Calculated properties

## V$_6$CrRu (space group Cmmm, no. 65)
BEEF-vdW results
remark: doubtful: it includes the strain energy of another functional's geometry
enthalpy of formation: -0.17 eV atom⁻¹

## Ca$_3$NbFe$_2$S$_9$ (space group P-3m1, no. 164)
PET-OMat-S (machine-learned potential) results
enthalpy of formation: -0.83 eV atom⁻¹

## HfPtO$_4$ (space group Cmmm, no. 65), started as P2/m
r²SCAN+rVV10 results
remark: doubtful: it includes the strain energy of another functional's geometry
enthalpy of formation: -2.28 eV atom⁻¹

## BaVO$_2$H (space group P4/mmm, no. 123)
DFT-PBEsol results
enthalpy of formation: -2.01 eV atom⁻¹

## Fe$_2$Co$_4$AlGa (space group P4/nmm, no. 129)
MS-PBEl results
remark: doubtful: it includes the strain energy of another functional's geometry
enthalpy of formation: -0.41 eV atom⁻¹

## SrCaIr$_2$O$_6$ (space group C2/m, no. 12)
SevenNet-0 (machine-learned potential) results
enthalpy of formation: -1.68 eV atom⁻¹

## Cs$_3$K$_3$Bi$_2$ (space group P3m1, no. 156)
PET-OMAD-S (machine-learned potential) results
enthalpy of formation: -0.39 eV atom⁻¹

## PdNiSn (space group P4/nmm)
DFT (LDA) results
enthalpy of formation: -0.36 eV atom⁻¹

## In$_5$Ga$_2$Sb$_7$ (space group R3m, no. 160)
AM05 results
remark: doubtful: it includes the strain energy of another functional's geometry
enthalpy of formation: -0.09 eV atom⁻¹

## Au$_2$SnBi (space group Cm, no. 8)
PET-OMat-S (machine-learned potential) results
enthalpy of formation: -0.11 eV atom⁻¹

## MoAsP (space group P2/c, no. 13)
PET-MAD-S 1.6 (machine-learned potential) results
enthalpy of formation: -0.40 eV atom⁻¹

## Hg2Mg2S3Te (space group Cm)
DFT-r2SCAN results
enthalpy of formation: -0.79 eV atom⁻¹

## PbZn$_3$S$_2$Se$_2$ (space group Cmm2, no. 35)
DFT-PBEsol results
enthalpy of formation: -0.54 eV atom⁻¹

## V$_6$GaIr (space group Pm-3, no. 200)
MACE-MPA-0 (machine-learned potential) results
enthalpy of formation: -0.35 eV atom⁻¹

## UAu$_2$Si$_2$ (space group P4/nmm, no. 129)
BEEF-vdW results
remark: not the ground state
enthalpy of formation: -0.17 eV atom⁻¹

## Cs2K3AuO2Te (space group P-4m2)
r²SCAN+D3(BJ)-ATM results
enthalpy of formation: -1.18 eV atom⁻¹

## Sn$_3$Pb$_3$C$_4$Ge$_2$ (space group Pmm2, no. 25)
DFT-r2SCAN results
enthalpy of formation: 0.90 eV atom⁻¹

## uranyl dichloride (space group R-3m, no. 166)
SevenNet-l3i5+D3(BJ) (machine-learned potential) results
enthalpy of formation: -2.32 eV atom⁻¹
experiment: UO2Cl2 (Pnma): formation enthalpy = -1255 kJ/mol (298 K)

## C14H14Cl2N2OHg (space group P-1)
rVV10 results
enthalpy of formation: -0.20 eV atom⁻¹

## CoAl$_6$Ge$_2$ (space group P-62m, no. 189), P-62m order with 42% unlike pairs
MACE-MPA-0 (machine-learned potential) results
enthalpy of formation: -0.03 eV atom⁻¹

## Mg$_2$Hg$_2$STe$_3$ (space group P3m1, no. 156)
DFT-PBEsol results
enthalpy of formation: -0.50 eV atom⁻¹

## Co$_2$In$_3$Ni$_2$ (space group R3m, no. 160)
DFT-r2SCAN results
remark: doubtful: it includes the strain energy of another functional's geometry
enthalpy of formation: 0.41 eV atom⁻¹

## Ag$_2$CuAsSe$_4$ (space group Ama2, no. 40)
DFT-PBEsol results
enthalpy of formation: -0.01 eV atom⁻¹

## Fe$_5$Pb (space group P-3m1, no. 164)
AM05 results
remark: doubtful: it includes the strain energy of another functional's geometry
enthalpy of formation: 0.28 eV atom⁻¹

## VRh (space group P4/mmm, no. 123)
DFT-HSE06 results
remark: doubtful: it includes the strain energy of another functional's geometry
enthalpy of formation: -0.48 eV atom⁻¹

## Ga$_5$N$_2$PSb$_2$ (space group R3m, no. 160)
DFT-r2SCAN results
enthalpy of formation: 0.01 eV atom⁻¹

## Mn$_2$Ir$_2$Co$_2$GaSi (space group P-4m2, no. 115)
MACE-MPA-0 (machine-learned potential) results
enthalpy of formation: -0.38 eV atom⁻¹

## VHfS$_4$ (space group I-4, no. 82)
DFT-HSE06 results
remark: doubtful: it includes the strain energy of another functional's geometry
enthalpy of formation: -1.06 eV atom⁻¹

## Ni2Au (space group P-3m1)
RPA@PBEsol results
remark: doubtful: it includes the strain energy of another functional's geometry
enthalpy of formation: 0.20 eV atom⁻¹

## Ge$_4$STe$_3$ (space group R3m, no. 160)
DFT-PBEsol results
enthalpy of formation: -0.13 eV atom⁻¹

## Cu6Hf2TaAs6 (space group P-31m)
DFT-PBEsol results
enthalpy of formation: -0.28 eV atom⁻¹

## VCuZn$_2$ (space group P4/mmm, no. 123)
N12 results
remark: not the ground state
enthalpy of formation: 0.08 eV atom⁻¹